Calculated properties

1. CoRhMnTi [F-43m]: GGA-PBEsol net magnetic moment 1.2 μB/atom
2. Pt<sub>3</sub>Zr<sub>2</sub>Se<sub>10</sub> [P-3m1], Sb<sub>Se</sub> (site 4 of 5), site fraction 1/30: HSE06+D3(BJ) substitution energy 2.3 eV